First-principles data

crystal; space group; system; method; remark; substitution energy [eV]
CaAuAl2; Cmcm, #63; Pb_Al, on 1 of 16 sublattice sites; TM; doubtful: it includes the strain energy of another functional's geometry; 0.51
ordered In0.5Ga0.5P0.5As0.5; Pmm2, #25; N_P (next to 2 Ga and 2 In), on 1 of 8 sublattice sites; r2SCAN; -; 1.39
HfPt2Ni; P4/mmm, #123; Sc_Hf, on 1 of 8 sublattice sites; PET-OMat-S (machine-learned potential); -; -0.15
WFePd6; P4/mmm, #123; Cu_Fe, on 1 of 4 sublattice sites; PBEsol; -; -0.76
Ta2Ni3; P4/nmm, #129; Hf_Ta (10-fold site), on 1 of 16 sublattice sites; r2SCAN; -; -0.37
L12 Ni3Sn; Pm-3m; Ru substituting for Sn, 1 in 8; LDA; doubtful; 1.88
theta-TaN; P-6m2, #187; As_N, on 1 of 18 sublattice sites; r2SCAN; -; 5.29
Pt3Ge2Si2; P-1; Sb substituting for Ge, 1 in 10; r2SCAN+SOC; doubtful: it includes the strain energy of another functional's geometry; 0.43
Hg5Zn2Se7; P1, #1; Sb_Se (site 2 of 4), on 1 of 14 sublattice sites; mBEEF; doubtful: it includes the strain energy of another functional's geometry; 1.30
MgAl2O4; Cmcm; As substituting for O (next to 4 Al), 1 in 40; vdW-DF-cx; doubtful: it includes the strain energy of another functional's geometry; 10.93
Rh5PdSe8; F222, #22; Te_Se (next to 1 Pd and 3 Rh), on 1 of 16 sublattice sites; r2SCAN; -; 0.21
wurtz-kesterite Li2ZnGeSe4; -; S_Se (site 3 of 4), on 1 of 16 sublattice sites; r2SCAN+rVV10; -; -0.38
La2Rh3Ge; R-3m; In substituting for Ge, 1 in 4; PBEsol; -; 0.96
L12 PdCu3; -; Mo_Pd, on 1 of 8 sublattice sites; MS-B86bl; doubtful: it includes the strain energy of another functional's geometry; 2.23
CoSi4; I4/mmm, #139; Zn_Co, on 1 of 5 sublattice sites; SevenNet-0 (machine-learned potential); -; 2.64
Mg2ZnBN3; P63/mmc, #194; Al_Zn, on 1 of 6 sublattice sites; HSE06; doubtful: it includes the strain energy of another functional's geometry; -0.42
InSb; -; Zn_In, on 1 of 16 sublattice sites; r2SCAN; -; 0.43
D024 TiPd3; -; Bi_Ti (site 2 of 2), on 1 of 12 sublattice sites; PBEsol; -; 2.04
Ta5NbAs3P3; P3m1, #156; S_P (site 1 of 3), on 1 of 9 sublattice sites; r2SCAN+SOC; -; -0.09
MnSe; I-4m2, #119; Cu_Mn, on 1 of 16 sublattice sites; PET-OMat-S (machine-learned potential); doubtful; 0.10
InVO4-I; -; S_O (site 1 of 5), on 1 of 32 sublattice sites; r2SCAN+rVV10; -; 3.48
Ba2Bi2O7; Imma, #74; Cs_Ba (site 2 of 2), on 1 of 8 sublattice sites; GAM; doubtful: it includes the strain energy of another functional's geometry; 4.54
CaMgSb; I4/mmm, #139; Hf_Ca, on 1 of 18 sublattice sites; r2SCAN; doubtful; 2.08
6H-BaFeO3; P63/mmc, #194; Rh_Fe (site 1 of 2), on 1 of 6 sublattice sites; r2SCAN+rVV10; doubtful: it includes the strain energy of another functional's geometry; 2.36